{"compound": "BaGd2Si3O10", "space_group": "P21/m", "method": "r2SCAN", "n(Ba 5p) per atom summed over filled states": 5.9, "occupied Ba 5p band centre relative to the VBM [eV]": -10.40, "n(Gd 5d) per atom summed over filled states": 1.1, "occupied Gd 5d band centre relative to the VBM [eV]": -2.77, "n(Gd 4f) per atom summed over filled states": 7.1, "occupied Gd 4f band centre relative to the VBM [eV]": -1.96}
{"compound": "NbOI2Cl", "space_group": "C2", "method": "r²SCAN+rVV10", "n(Nb 4d) per atom summed over filled states": 3.1, "occupied Nb 4d band centre relative to the VBM [eV]": -3.58, "n(O 2p) per atom summed over filled states": 4.7, "occupied O 2p band centre relative to the VBM [eV]": -3.87, "n(I 5p) per atom summed over filled states": 5.1, "occupied I 5p band centre relative to the VBM [eV]": -1.57}